First-principles data

Q: What does PBEsol + dilute-defect thermodynamics give for Si_Ta in TaSi2 (P6222) (remark: not checked against measurements)?
A: The effective formation energy at 300 °C in the stoichiometric crystal is 3.24 eV, the effective formation energy at 300 °C with 0.2 at.% excess Si is 0.06 eV and the effective formation energy at 300 °C with 0.2 at.% excess Ta is 6.44 eV.

Task: estimate the rev-vdW-DF2 result for Ag in place of one Si atom in the top plane of the Ru/Si-terminated CsCl-type RuSi(110) surface (remark: this method missed its lab check on pure metals).
Answer: substitution energy of Ag for Si relative to bulk Ag and bulk Si 1.42 eV and solute segregation energy (zero at the corresponding site 4.2 Å deep, negative where this site is more stable) -1.42 eV

Task: estimate the r²SCAN + Landauer transport result for Sc substituting for Al at the asymmetric 35.4° grain boundary (1 -4 1)/(-11 -4 5) (Σ27) in L12 Al3Sc (lowest arrangement found, 1.88 antisite atoms per nm²) (remark: this method missed its lab check on pure metals' clean boundaries).
Answer: area-specific resistance 1.87 fΩ m², R̄ (incident from (1 -4 1) grain) 52.1 %, R̄ (incident from (-11 -4 5) grain) 51.1 % and Landauer conductance divided by cross-sectional area 0.2763 ×10¹⁵ S/m²

Task: estimate the HSE06 on r²SCAN geometries result for an O atom (bonded to 1 Ga and 2 Zn; to 1 Ga and 3 Zn without the defect; 3.97 Å from the defect) at an O vacancy holding two H (charge 0; as two H on metals; the missing O was bonded to 2 Ga and 1 Zn; nearest metals Ga at 1.8 Å, Zn at 2.0 Å, Zn at 2.5 Å, Zn at 2.6 Å and Zn at 3.5 Å) in amorphous Ga-Zn oxide (Ga:Zn = 1:2) (remark: such values missed their lab check; a learned potential made the glass; includes a lasting rearrangement of the glass).
Answer: ¹⁷O NMR quadrupolar coupling parameter C_Q 4.62 MHz

Q: What does hybrid DFT (HSE06) give for V_C-V_Si in 4H-SiC (4H polytype, charge 0, spin 1, on the hexagonal site of Si and the quasi-cubic site of C, about Cs symmetry, nucleus: C with 3 Si at 1.83 Å, with the most spin, mean of 3 alike) (remark: the ground state is unsure)?
A: The ¹³C hyperfine A-tensor eigenvalue closest to zero is 45.2 MHz, the A(¹³C) principal value (second largest in magnitude) is 45.8 MHz, the principal ¹³C hyperfine coupling constant of largest magnitude is 114 MHz and the core-polarization contribution to the ¹³C isotropic hyperfine coupling constant is -26.0 MHz.

Q: What does LAK on r²SCAN geometries give for a Ga atom (bonded to 4 O; 2.76 Å from the defect) at an O vacancy holding two H (charge 0; as two H on metals; the missing O was bonded to 3 In and 1 Zn; nearest metals Zn at 1.9 Å, In at 2.2 Å, In at 2.2 Å, In at 2.3 Å and Zn at 3.0 Å) in amorphous form of InGaZnO4 (remark: such values missed their lab check; a learned potential made the glass)?
A: The ⁷¹Ga C_Q is -18.4 MHz.

Q: What does r²SCAN + Boltzmann transport with a constant mean free path give for monoclinic Nb6C5 (after r2SCAN structural relaxation, unit cell with c < a < b) (remark: this method missed its lab check; the bands' parts of the mean Hall coefficient nearly cancel, so unequal scattering could change even its sign)?
A: The 1/(e·abs(mean R_H)) at 295 K is 2.25 ×10²² cm⁻³ and the Hall mobility μ_H at 295 K per nanometer of mean free path is 1.70 cm²/Vs.

Q: What does r²SCAN+rVV10//rev-vdW-DF2 give for the elementary step CH3N* → CH2N* + H* on the Ni-terminated (100) surface of δ-Ni2Si (axes b < a < c) (remark: the same calculation in rev-vdW-DF2 missed its lab check)?
A: The forward activation barrier from the adsorbed reactant is 0.67 eV.